AgLiCl2 [R-3m], +1% uniaxial strain along [0001], other dimensions held
functional: PBE+D2
calculated E_gap: 2.6 eV